r2SCAN meta-GGA run on Ga0.7Ge0.3O1.65 glass (remark: a learned potential made the glass) finished: static dielectric constant = 10.1
r2SCAN meta-GGA run on Si4N5H glass (mass density 2.869 g cm⁻³) (remark: a learned potential made the glass) finished: static dielectric constant = 7.52
r2SCAN meta-GGA run on B0.37Si0.32Ca0.31O1.5 glass (remark: a learned potential made the glass) finished: static dielectric constant = 6.77
r2SCAN meta-GGA run on a-Zn₁₃.₈Ge₁₀.₉W₇.₂Ga₄.₃O₆₃.₈ (remark: a learned potential made the glass) finished: static dielectric constant = 10.6
r2SCAN meta-GGA run on Si0.38Li0.35B0.27O1.34 glass (remark: a learned potential made the glass) finished: static dielectric constant = 5.64
r2SCAN meta-GGA run on Al0.71B0.24Ti0.05O1.53 glass (remark: a learned potential made the glass) finished: static dielectric constant = 7.82
r2SCAN meta-GGA run on germanium-tellurium-selenium glass (20 at.% Ge, 30 at.% Te and 50 at.% Se) (remark: a learned potential made the glass) finished: static dielectric constant = 14.2
r2SCAN meta-GGA run on amorphous La60Zr40 oxide (remark: a learned potential made the glass) finished: static dielectric constant = 25.5
r2SCAN meta-GGA run on Ba0.38B0.31Si0.31O1.47 glass (remark: a learned potential made the glass) finished: static dielectric constant = 8.53
r2SCAN meta-GGA run on B0.45Si0.3Y0.25O1.65 glass (remark: a learned potential made the glass) finished: static dielectric constant = 6.63
r2SCAN meta-GGA run on silicon aluminum oxynitride glass (Si0.8Al0.2O0.853N0.698) (remark: a learned potential made the glass) finished: static dielectric constant = 6.74
r2SCAN meta-GGA run on Te0.37S0.3Ge0.23Ag0.1 glass (remark: a learned potential made the glass) finished: static dielectric constant = 19.3
r2SCAN meta-GGA run on silicon boron barium oxynitride glass (Si0.71B0.17Ba0.12O0.718N0.718) (remark: a learned potential made the glass) finished: static dielectric constant = 7.15
r2SCAN meta-GGA run on indium gallium oxide glass (In0.62Ga0.38O1.5) (remark: a learned potential made the glass) finished: static dielectric constant = 15.1
r2SCAN meta-GGA run on Si0.55La0.3Ti0.1B0.05O1.82 glass (remark: a learned potential made the glass) finished: static dielectric constant = 10.5
r2SCAN meta-GGA run on amorphous Si50Al40B10 oxynitride with 34% N (remark: a learned potential made the glass) finished: static dielectric constant = 6.80